{"formula": "rhombohedral Mg2Co3CuO8 (magnesium cobalt copper oxide)", "sg": "R3m", "xc": "OFR2", "largest single-site spin moment (m_max) [Bohr magnetons]": 0.464}
{"formula": "Mg3Cd3Se5Te", "sg": "P3m1", "case": "As substituting for Se (site 5 of 5), 1 in 20", "xc": "r²SCAN", "largest single-site spin moment (m_max) [Bohr magnetons]": 0.313}
{"formula": "hexagonal MnBr2 (manganese bromide)", "sg": "P63mc", "case": "atomically thin sheet, layer number N = 1", "xc": "PBEsol+SOC", "largest single-site spin moment (m_max) [Bohr magnetons]": 4.413, "maximum absolute site-resolved orbital moment m_orb [Bohr magnetons]": 0.010}
{"formula": "triclinic Li4MoO5 (lithium molybdenum oxide)", "sg": "P-1", "case": "Br substitutional on O (site 2 of 5), 1 of 20 replaced", "xc": "PBEsol", "remark": "doubtful: differences from other cells or methods may come from unequal k-meshes, smearings or other settings", "largest single-site spin moment (m_max) [Bohr magnetons]": 0.501}
{"formula": "double perovskite Bi2MnNiO6", "sg": "P21/c", "xc": "PBEsol+U", "largest single-site spin moment (m_max) [Bohr magnetons]": 3.175}
{"formula": "orthorhombic VOBr2", "sg": "Immm", "xc": "r2SCAN+rVV10", "largest single-site spin moment (m_max) [Bohr magnetons]": 0.905}
{"formula": "stannite Cu2CoGeS4", "xc": "AK13", "remark": "not the ground state", "largest single-site spin moment (m_max) [Bohr magnetons]": 2.386}
{"formula": "Na2TaVSe4", "sg": "P-6m2", "case": "(11-20) surface, 8.6 Å film", "xc": "vdW-DF", "largest single-site spin moment (m_max) [Bohr magnetons]": 2.515}
{"formula": "monoclinic Ge2OF4", "sg": "Cc", "case": "neutral F-site vacancy (site 1 of 4), 28-site supercell", "xc": "r²SCAN", "remark": "doubtful: the result may have an error that comes from the set-up or the analysis", "largest single-site spin moment (m_max) [Bohr magnetons]": 0.145}
{"formula": "rhombohedral ordered Rb0.8K0.2H", "sg": "R-3m", "case": "Ba substitutional on Rb (site 2 of 2), 1 of 12 replaced", "xc": "AM05", "largest single-site spin moment (m_max) [Bohr magnetons]": 0.053}
{"formula": "orthorhombic ordered Ga0.125Al0.875N", "sg": "Amm2", "case": "neutral Al-site vacancy (site 3 of 5), 48-site supercell", "xc": "r²SCAN", "largest single-site spin moment (m_max) [Bohr magnetons]": 0.419}
{"formula": "orthorhombic Ba2Tb2Co4O11 (barium terbium cobalt oxide)", "sg": "Pmmm", "xc": "HSE06", "largest single-site spin moment (m_max) [Bohr magnetons]": 5.940}
{"formula": "trigonal Rb2LiTiCl6 (rubidium lithium titanium chloride)", "sg": "P-3m1", "xc": "r2SCAN+D3(BJ)", "largest single-site spin moment (m_max) [Bohr magnetons]": 0.860}
{"formula": "RbCrSe2", "sg": "R-3m", "case": "(11-20) surface, 3.8 Å film", "xc": "PBEsol", "largest single-site spin moment (m_max) [Bohr magnetons]": 2.864}
{"formula": "inverse trirutile WV2O6", "case": "(001) slab, 8.6-Å-thick slab", "xc": "HSE06", "largest single-site spin moment (m_max) [Bohr magnetons]": 1.579}
{"formula": "monoclinic Sr2InReO6 (strontium indium rhenium oxide)", "sg": "P21/c", "case": "(010) slab, 11.5-Å-thick slab", "xc": "PBEsol", "largest single-site spin moment (m_max) [Bohr magnetons]": 1.168}
{"formula": "rhombohedral Cu2Cr3SbSe8", "sg": "R-3m", "xc": "HSE06", "largest single-site spin moment (m_max) [Bohr magnetons]": 3.118}
{"formula": "trigonal CrSeBr", "sg": "P3m1", "case": "atomically thin sheet, layer number N = 1", "xc": "r2SCAN+rVV10", "largest single-site spin moment (m_max) [Bohr magnetons]": 3.079, "orbital moment m_orb of the most strongly magnetic element [Bohr magnetons]": 0.005}
{"formula": "tetragonal Rb2CrCl4 (rubidium chromium chloride)", "sg": "I4/mmm", "case": "(100) slab, 9.9-Å-thick slab", "xc": "HSE12s", "largest single-site spin moment (m_max) [Bohr magnetons]": 3.642}
{"formula": "orthorhombic C3N", "sg": "Cmmm", "case": "neutral C on the N site, 32-site supercell", "xc": "HSE06+D3(BJ)", "remark": "doubtful: differences from other cells or methods may come from unequal k-meshes, smearings or other settings", "largest single-site spin moment (m_max) [Bohr magnetons]": 0.000}
{"formula": "Ba3Se2Po", "sg": "P-3m1", "case": "neutral H interstitial, 24-atom cell", "xc": "DD-RSH-CAM", "remark": "doubtful: differences from other cells or methods may come from unequal k-meshes, smearings or other settings", "largest single-site spin moment (m_max) [Bohr magnetons]": 0.118}
{"formula": "tetragonal AmOCl", "sg": "P4/nmm", "xc": "LDA+U", "largest single-site spin moment (m_max) [Bohr magnetons]": 5.329}
{"formula": "monoclinic In5GaP3As3", "sg": "Cm", "case": "neutral As-site vacancy (site 2 of 3), 36-site supercell", "xc": "LC-ωPBE", "largest single-site spin moment (m_max) [Bohr magnetons]": 0.176}
{"formula": "orthorhombic VAl4O7 (vanadium aluminum oxide)", "sg": "Cmcm", "xc": "r2SCAN+D3(BJ)", "largest single-site spin moment (m_max) [Bohr magnetons]": 2.393}
{"formula": "tetragonal intermetallic Sc6CoNiIn4", "sg": "I4/mmm", "xc": "WC", "remark": "doubtful: a missing or small moment may come from starting with too little spin, or none", "largest single-site spin moment (m_max) [Bohr magnetons]": 0.000}
{"formula": "trigonal Sr3VSi2O8", "sg": "P-3m1", "case": "neutral Sr-site vacancy (23-fold site), 42-site supercell", "xc": "r2SCAN+D3(BJ)", "remark": "doubtful: the cell's symmetry or starting geometry may have kept it from a lower structure", "largest single-site spin moment (m_max) [Bohr magnetons]": 1.764}
{"formula": "cubic Cs2NaUCl6 (cesium sodium uranium chloride)", "sg": "Fm-3m", "xc": "LDA+U", "largest single-site spin moment (m_max) [Bohr magnetons]": 2.626}
{"formula": "monoclinic V3Se4 (vanadium selenide)", "sg": "C2/m", "xc": "r²SCAN", "largest single-site spin moment (m_max) [Bohr magnetons]": 2.118}
{"formula": "monoclinic Ca2MnBr6 (calcium manganese bromide)", "sg": "C2/m", "xc": "LDA", "largest single-site spin moment (m_max) [Bohr magnetons]": 4.321}
{"formula": "orthorhombic BaVS3", "case": "(110) slab, 5.7-Å-thick slab", "xc": "HISS", "largest single-site spin moment (m_max) [Bohr magnetons]": 1.193}
{"formula": "monoclinic RbCr5S8 (rubidium chromium sulfide)", "sg": "C2/m", "xc": "HSE06", "largest single-site spin moment (m_max) [Bohr magnetons]": 3.044}
{"formula": "MnZrS3", "sg": "P21/m", "xc": "HLE17", "largest single-site spin moment (m_max) [Bohr magnetons]": 4.433}